First-principles data

| formula | system | method | remark | result |
|---|---|---|---|---|
| substitutional Sc at a site 0.7 Å below the Ru(10-10) surface | - | RPBE on rescaled rev-vdW-DF2 geometries | the same calculation in rev-vdW-DF2 missed its lab check on pure metals | substitutional formation energy E_form (Sc supplied by solid scandium, Ru removed to solid ruthenium) -1.24 eV; segregation energy relative to the equivalent site 4.6 Å below the surface (negative if this site is favored) -1.01 eV |
| As in place of one Ti atom 1.3 Å below the Si-terminated C49-TiSi2(021) surface | axes a < c < b, As relaxes off the site | rev-vdW-DF2 | this method missed its lab check on pure metals; the real surface would probably be partly covered by its own adatoms; metastable, as the impurity lies lower away from the site | E_subst for As replacing Ti, with μ(As) = E(AsH3, gas) − (3/2)E(H2, gas) and μ(Ti) = E(solid Ti) per atom 1.57 eV |
| substitutional In on the Ta site 0.6 Å below the N-terminated ε-TaN(10-11) surface | indium relaxes away from the ideal site | rev-vdW-DF2 | this method missed its lab check on pure metals | E_subst for In replacing Ta, with μ(In) = E(InH3, gas) − (3/2)E(H2, gas) and μ(Ta) = E(solid Ta) per atom -0.87 eV |
| substitutional Nb at a site 5.2 Å below the Rh(110) surface | - | r2SCAN+rVV10 on rescaled rev-vdW-DF2 geometries | the same calculation in rev-vdW-DF2 missed its lab check on pure metals | substitutional formation energy E_form (Nb supplied by solid niobium, Rh removed to solid rhodium) -2.02 eV |